DFT results

r²SCAN+rVV10 gives the (001) facet of Sm(NH<sub>2</sub>SO<sub>3</sub>)<sub>3</sub>·H<sub>2</sub>O (space group P-1) (terminated by O (out of SO) over a half-occupied layer of O, H, S (out of SO) and N<sub>2</sub>HO, from the bulk band edges) (remark: 4f levels left out) an electron affinity of 2.82 eV.
r2SCAN gives the (10-11) facet of Mg<sub>2</sub>PtZn<sub>3</sub> (space group R-3m) (terminated by a half-occupied layer of Mg over Zn) a work function of 4.11 eV.
HSE06 predicts that a random alloy of Cu<sub>2</sub>MgSiSeS<sub>3</sub> (space group Pmn2<sub>1</sub>) has a theoretical band gap of 2.80 eV.
r2SCAN predicts that a random alloy of Hf<sub>2</sub>Si<sub>0.5</sub>Ga<sub>0.5</sub> (space group I4/mcm) has a mean nearest neighbour distances (Hf–Si) of 2.81 Å, a mean nearest neighbour distances (Hf–Ga) of 2.84 Å, a mean nearest neighbour distances (Si–Si) of 2.60 Å, a mean nearest neighbour distances (Si–Ga) of 2.61 Å and a mean nearest neighbour distances (Ga–Ga) of 2.62 Å.